CaNiScO4 (P-1) | r2SCAN+U (remark: the magnetic order is undecided) | largest local moment: 1.06 μ_B | saturation magnetisation μ_0M_s: 0.15 T | abs(P(E_F)): 100 % | energy change from FM to the most stable non-FM ordering: 0.0 meV per magnetic atom
Mn8Si (P21/m) | r²SCAN | largest local moment: 3.62 μ_B | saturation magnetisation μ_0M_s: 0.12 T | abs(P(E_F)): 29 %
Sr7Bi8Ru6O42 (P3) | r²SCAN | largest local moment: 1.48 μ_B | saturation magnetisation μ_0M_s: 0.00 T | energy change from FM to the most stable non-FM ordering: -57 meV per magnetic atom
Y3Hf5Si5 (P4/mbm) | r²SCAN | largest local moment: 0.21 μ_B | saturation magnetisation μ_0M_s: 0.00 T | abs(P(E_F)): 0.00 % | energy change from FM to the most stable non-FM ordering: -53.8 meV per magnetic atom
PtIr2O6 (Pmn21) | r²SCAN (remark: the magnetic order is undecided) | largest local moment: 0.19 μ_B | saturation magnetisation μ_0M_s: 0.01 T | abs(P(E_F)): 0.00 % | energy change from FM to the most stable non-FM ordering: -3 meV per magnetic atom
ZrMnAu2 (P4/nmm) | r²SCAN (remark: the magnetic order is undecided) | largest local moment: 4.10 μ_B | energy change from FM to the most stable non-FM ordering: -367 meV per magnetic atom
LaBeGa (P-6m2) | r²SCAN | largest local moment: 0.10 μ_B | saturation magnetisation μ_0M_s: 0.07 T | abs(P(E_F)): 45 %
PrY3H6 (P-3m1) | r2SCANh (remark: 4f moments left out; the magnetic order is undecided) | largest local moment: 0.10 μ_B